First-principles data

When a surface Ta atom (bonded to 10 Ta, and to O of the adsorbate; 0.1 Å above the adsorbate-free surface's top heavy atom; one of 2 alike) beside intact adsorbed EtOH on clean Ta(110) surface (areal coverage of 0.81 per square nanometer) is calculated with r²SCAN+rVV10 (remark: at best metastable, as a reacted form is lower), the minimum bond distance r_min(Ta–Ta) is 2.79 Å, the longest Ta–Ta bond length is 3.39 Å and the surface–adsorbate Ta–O bond length is 2.36 Å.